Computed values

## Zr6Ge2N (P-31m), +2% biaxial strain parallel to (11-20), zero out-of-plane strain
r²SCAN results
mean distance to the nearest neighbour: 2.426 Å
shortest distance from N to its first shell of neighbours: 2.362 Å
longest distance from N to its first shell of neighbours: 2.362 Å